DFT results

With rSCAN, we obtain for Br2Cl6CsGe2Rb3 (Amm2, no. 38) (remark: doubtful: it includes the strain energy of another functional's geometry) an energy of mixing from Cs2GeCl3Br and Rb2GeCl3Br in the I4mm structure of -0.403 meV/atom.